Calculated properties

a metal-ferroelectric-metal stack of (111)-oriented Pca2_1 ZrO2 and Si-terminated CoSi2(111) at zero bias (6 cation planes thick, fluorite-type CoSi2 strained to fit the film, abrupt single-domain model, polarization counted from cubic fluorite, at the interface that the polarization points toward) was studied in r2SCAN+rVV10 (remark: not checked against measurements), where its 2D density of Zr(film)···Co(electrode) close contacts equals 6.6 per nm², its minimum Zr(film)–Co(electrode) interatomic distance d_min equals 3.08 Å and its average Zr(film)–Co(electrode) bond length equals 3.24 Å. a metal-ferroelectric-metal stack of (001)-oriented Pca2_1 Hf0.5Zr0.5O2 and Co-terminated CoSi2(001) at zero bias (8 cation planes thick, ordered alloy, fluorite-type CoSi2 strained to fit the film, abrupt single-domain model, polarization counted from cubic fluorite, at the interface that the polarization points toward) was studied in r2SCAN+rVV10 (remark: not checked against measurements; the electrode is strained by up to 5.1%; the film reconstructed here), where its 2D density of Zr(film)···Co(electrode) close contacts equals 15.1 per nm², its minimum Zr(film)–Co(electrode) interatomic distance d_min equals 2.91 Å and its average Zr(film)–Co(electrode) bond length equals 3.11 Å.